{"formula": "a-InGaZnO4 model prepared by cooling at 3 K/ps", "case": "O atom (bonded to 2 In, 1 Ga and 1 Zn; 3.38 Å from the defect) at an O vacancy (charge 0; the missing O was bonded to 3 In; nearest metals In at 1.7 Å, In at 2.1 Å, In at 2.4 Å, Ga at 2.9 Å and Ga at 3.5 Å)", "xc": "r2SCAN meta-GGA", "remark": "not checked against measurements; a learned potential made the glass; with the core hole its sign may differ", "O 1s binding energy shift in the initial-state approximation, relative to the O mean in the pristine film [eV]": 0.37, "initial-state O 1s core-level binding energy shift relative to the same atom in the defect-free structure [eV]": 0.19}